Crystal; Symmetry; Case; experiment; Theory; Result
TiMoP; Pmn21; -; -; PBEsol; "lattice constant a 3.302 Å; lattice constant b 6.510 Å; unit cell dimension c 7.821 Å"
trigonal GaAlN2; P3m1, #156; (11-20)-oriented surface, thickness t = 7.9 Å; -; HSE06@PBE; VBM depth below vacuum 6.59 eV
ilmenite-type NaNbO3; -; (10-11)-oriented surface, thickness t = 8.9 Å; bulk NaNbO3 (Pbcm): band gap = 3.4 eV (photoconductivity); PBE; computed bandgap energy 3.82 eV
monoclinic InSbTe3; Cc, #9; (010)-oriented surface, thickness t = 16.3 Å; -; PBE; "mean nearest-neighbor separation 2.835 Å; film thickness t from the outermost nuclear positions 15.62 Å; min. internuclear distance 2.756 Å"
rhombohedral Ti2CN; R-3m, #166; (11-20)-oriented surface, thickness t = 9.1 Å; -; PBE; electronic density of states near the Fermi level (within about 0.2 eV) 0.456 states/eV per atom
tetragonal ZrO2; P42/nmc, #137; (100)-oriented surface, thickness t = 3.6 Å; ZrO2 (tetragonal, P42/nmc): smallest direct gap = 5.87 eV (film, nanostructure, 5 nm layers in Al2O3 nanolaminate, Al2O3 absorption subtracted, optical transmission and reflection); HSE06@PBE; computed minimum direct energy gap 5.526 eV
GeSiO4; P21/c; (010) surface, 4.4 Å film; -; r2SCAN+D3(BJ)-ATM; surface formation energy 1.35 J/m2
β-Sn3N4; P63/m; (0001) surface, 3.5 Å film; -; PBE; electron affinity (EA) 4.91 eV
tetragonal SbOBr; P4/nmm, #129; isolated sheet, 2-layer-thick film; -; HSE06; computed bandgap energy 2.40 eV
orthorhombic Ru3Ni; Cmc21, #36; (110)-oriented surface, thickness t = 4.5 Å; -; LDA; WF 4.88 eV
trigonal GaAlNAs; P3m1, #156; -; -; PBE; electronic density of states near the Fermi level (within about 0.4 eV) 0.115 states/eV per atom
rhombohedral MgAl3Si8; R-3m, #166; -; -; PET-OMat-S (machine-learned potential); bulk modulus K 68 GPa